First-principles data

The recoil ejection of Ru from the surface of Ru(0001), with a quarter layer of O in hcp hollows (2×2) (0 K, 1.01 nm² cell, Ru kicked outward along the normal, 9 Ru-Ru bonds to the surface, 1.23 Å below the topmost atom) was studied in r2SCAN molecular dynamics (remark: not checked against measurements), where its estimated final outward KE of ejected Ru following a recoil of 8.108 eV equals 0.40 eV and its estimated final outward KE of ejected Ru following a recoil of 10.72 eV equals 3.00 eV.